| crystal | symmetry | system | method | ²⁷Al C_Q [MHz] | asymmetry parameter η | local spin population from Voronoi analysis [electrons] | l = 0 projected spin population in the atom's PAW sphere [electrons] | PAW-sphere p spin population of the atom [electrons] | d-orbital spin population in the atom's PAW sphere [electrons] |
|---|---|---|---|---|---|---|---|---|---|
| wurtzite aluminum nitride | P6_3mc | C–C defect pair (C_N–C_N), charge +3, spin 1/2, about Cs symmetry, nucleus: Al with 3 N at 1.85 Å and 1 C at 2.24 Å, 3.15 Å from the atom with the most spin, mean of 2 alike | HSE06 | 20.2 | 0.05 | 0.021 | 0.001 | 0.005 | 0.003 |